- W₃Ti₅CN₃ (space group Imm2), pressurized to 8 GPa: MGGAC electronic DOS in a window of about ±0.4 eV centered on the Fermi energy 0.562 states/eV per atom
- GaNiZr₄ (space group P4/mcc), pressurized to 6 GPa: v2-sregTM electronic DOS in a window of about ±0.4 eV centered on the Fermi energy 1.178 states/eV per atom
- ScCo2C (space group P6222), at 2.5 GPa: LDA electronic DOS in a window of about ±0.4 eV centered on the Fermi energy 0.880 states/eV per atom
- Cu₃Pd₈ (space group C2/m): v2-sregTM electronic DOS in a window of about ±0.4 eV centered on the Fermi energy 1.234 states/eV per atom